Calculated properties

Q: What does hybrid DFT (HSE06) give for S substituting for O (next to 2 Ca and 2 Hf) in orthorhombic CaHfO3 (Pnma) (1 in 24)?
A: The theoretical largest energy gap near the Fermi level is 5.322 eV and the theoretical energy gap between occupied and unoccupied states is 5.322 eV.

Task: estimate the hybrid DFT (HSE06) result for Se incorporated on the Cl sublattice in CsYSnCl6 (P312) (16.7% Se).
Answer: theoretical largest energy gap near the Fermi level 2.783 eV, theoretical energy gap between occupied and unoccupied states 0.807 eV, cell spin magnetic moment 1 μB and largest atomic spin magnetic moment 0.252 μB